DFT results

formula  symmetry  system  functional  DMFT band gap in the paramagnetic phase [eV]  largest long-lived local moment along one axis in paramagnetic DMFT [Bohr magnetons]  maximum DMFT instantaneous local moment √⟨m_z²⟩ [Bohr magnetons]
Na2RuO4  Fd-3m, #227  double counting: following, kelvin: 600  PBEsol+DMFT at 600 K, paramagnetic  0.3  1.3  1.94
MnTiBr4  P-3m1  double counting: following, kelvin: 600  PBEsol+DMFT at 600 K, paramagnetic  1.3  4.9  4.88
Cs2FeO3  Cmcm, #63  double counting: following, kelvin: 600  PBEsol+DMFT at 600 K, paramagnetic  0.0  3.7  3.85
MnB2O4  C2/c, #15  double counting: following, kelvin: 600  PBEsol+DMFT at 600 K, paramagnetic  6.0  4.9  4.88
LiFeTeBr  P4/nmm, #129  kelvin: 600  PBEsol+DMFT at 600 K, paramagnetic  0.7  3.7  3.73
Cs2LiMoCl6  Imm2, #44  double counting: following, kelvin: 600  PBEsol+DMFT at 600 K, paramagnetic  0.9  2.7  2.93
BaLaMnMoO6  R3, #146  double counting: following, kelvin: 600  PBEsol+DMFT at 600 K, paramagnetic  0.0  4.8  4.80
AlCr(BO3)2  R-3, #148  double counting: following, kelvin: 600  PBEsol+DMFT at 600 K, paramagnetic  3.5  3.0  3.11